Simulation summary

crystal  symmetry  lab value  functional  formation energy [eV atom⁻¹]
Tl₂AgCuS₂ (thallium silver copper sulfide)  Pccm  -  r2SCAN meta-GGA  -0.3
BeGa₂O₄ (beryllium gallium oxide)  P2₁/m  -  r2SCAN meta-GGA  -2.3
Ba₃In₂O₅F₂  I4/mmm  -  HSE06 hybrid DFT  -2.6
niobium (Nb)  -  -  r2SCAN meta-GGA  0.0
La-Mg-Cu compound La₂MgCu₂  Cmmm  -  r2SCAN meta-GGA  -0.2
LiBa(CO3)F  P-6  -  r2SCAN+rVV10  -2.7
barium selenide (BaSe)  Cmcm  BaSe (Fm-3m): formation enthalpy -378.7 kJ/mol (single crystal, 298.15 K, re-evaluated early data, solution calorimetry)  r2SCAN+rVV10  -2.3
SrICl  Pnma  -  r2SCAN+rVV10  -2.5
lanthanum dioxymonocyanamide (La₂O₂(CN₂))  Cmce  -  r2SCAN meta-GGA  -2.3
MoO₃·H₂O  P1  H2MoO4 (P-1): formation enthalpy -1046 kJ/mol, or -1.5487 eV/atom (white form)  r2SCAN+rVV10  -1.6
TcIrB₄ (technetium iridium boride)  Pmma  -  r2SCAN+rVV10  -0.3
Sc₂TaMoC₄ (scandium tantalum molybdenum carbide)  P2/m  -  r2SCAN meta-GGA  -0.6
YbMg4S5  R-3m  -  r2SCAN meta-GGA  -1.8
cesium tantalate (CsTaO₃)  R-3  -  r2SCAN meta-GGA  -2.8
Ti-Ru-Cu compound Ti₇Ru₄Cu₄  I4/mmm  -  DFT (PBE)  -0.5
CaAl₂Se₄ (calcium aluminum selenide)  Fddd  -  r2SCAN meta-GGA  -1.4
Li5Nb5W3O24  R3  -  r2SCAN meta-GGA  -2.6
Si6ICl2  C2/m  -  r2SCAN+rVV10  -0.4
Li₄Ta₂O₅ (lithium tantalum oxide)  Pmma  -  r2SCAN+rVV10  -2.4
cubic antiperovskite K₃OBr  -  -  vdW-DF-cx  -1.4
ThGe₂O₆  R32  -  DFT (PBEsol)  -2.2
Sc-Rh-Zn compound Sc₂Rh₃Zn  P-3m1  -  r2SCAN meta-GGA  -0.9
selenium dichloride (SeCl₂)  C2  -  r2SCAN+rVV10  -0.3
Lu₂IrH₃I₂  Cm  -  r2SCAN+D3  -1.0